Calculated properties

DFT-PBE gives alpha-Co(0001) surface (d_slab = 10.1 Å) a density of states within about 0.2 eV of the Fermi energy of 0.984 states/eV per atom, a near-E_F spin polarization of -68.21 % and a largest local magnetic moment (spin contribution) of 1.742 Bohr magnetons.
PW91 predicts that Ta2NbRu3 [P4/mmm] (remark: doubtful: the average over energy may be far from the value at the Fermi level itself, and can even change the other way) has a density of states within about 0.4 eV of the Fermi energy of 0.840 states/eV per atom.
DFT-r2SCAN gives a neutral N interstitial in ZrSi2 [Fddd] (36-atom cell) a density of states within about 0.4 eV of the Fermi energy of 0.298 states/eV per atom.
MACE-MPA-0 (machine-learned potential) gives Cs5RbAu2Ge8 [Pm] a cell volume per atom of 37.3 Å³/atom.
PBE0@PBE predicts that the (110) surface of BN [F-43m] (5.1 Å film) has a conduction band minimum below the vacuum level of 3.06 eV. Experimentally, BN (cubic, F-43m) has an electron affinity of -0.3 eV.
DFT (LDA) predicts that a thin film exposing the (110) face of LaSe (with a thickness of about 8 Å) has a density of states within about 0.2 eV of the Fermi energy of 0.582 states/eV per atom.
DFT-PBE predicts that CuAu-type NaBi(110) surface (d_slab = 9.7 Å) has a specific surface energy of 0.27 J/m².
DFT-PBE predicts that a neutral Ni vacancy in NiAl2O4 [Fddd] (28-atom cell) has a density of states within about 0.4 eV of the Fermi energy of 0.278 states/eV per atom, a near-E_F spin polarization of -79.15 %, a net spin magnetization integrated over the cell of 7.986 Bohr magnetons and a largest local magnetic moment (spin contribution) of 1.845 Bohr magnetons.